Simulation summary

Task: estimate the ωB97X-D3(BJ) result for the complex between the products Si(OH)(CH3)3 and SiCl(OSiH3)3 of the gas-phase reaction of SiCl(CH3)3 with Si(OH)(OSiH3)3 (singlet; second reactant: a molecular model of a lone silanol; surface modeled: silica).
Answer: Si-Cl distance (bond that the reaction breaks) 4.04 Å, Si-Cl Mayer bond order (bond that the reaction breaks) 0.00, Si-O distance (bond that the reaction breaks) 3.24 Å, Si-O Mayer bond order (bond that the reaction breaks) 0.06, Si-O distance (bond that the reaction forms) 1.67 Å and Si-O Mayer bond order (bond that the reaction forms) 1.11

Q: What does B3LYP-D4/C-PCM give for the transition state in the aqueous cleavage of the Si-Cl bond of SiH(SiH3)2-Cl (a cluster model of silicon after a halogen's etch) by acid hydrolysis with H3O⁺ (3 further explicit waters, etchant at 1 mol/L, direct path with no adduct; at this point: Si-O forms and Si-Cl breaks)?
A: The Si-Cl distance (bond to the leaving group) is 2.919 Å, the magnitude of the imaginary frequency is 88 cm-1, the Si-O distance (forming bond) is 1.889 Å and the angle between the forming bond and the bond to the leaving group is 153 degrees.

Task: estimate the ωB97X-D3(BJ) result for gaseous SiCl2(OtBu)⁺ (singlet, cation of: (tert-butoxo)dichlorosilicon).
Answer: Si-Cl distance (center to ligand) 1.957 Å, Si-O distance 1.543 Å, Cl-Si-Cl angle 117 degrees, smallest Cl-Si-O angle 118 degrees and largest Cl-Si-O angle 124 degrees

Q: What does B3LYP-D4/C-PCM give for the first transition state in the aqueous cleavage of the Si-Cl bond of SiCl(OH)2-Cl by water (helped by HF) (3 further explicit waters, etchant at 1 mol/L, associative path; at this point: Si-O forms)?
A: The Si-Cl distance (bond to the leaving group) is 2.093 Å, the magnitude of the imaginary frequency is 135 cm-1, the Si-O distance (forming bond) is 2.227 Å and the angle between the forming bond and the bond to the leaving group is 83 degrees.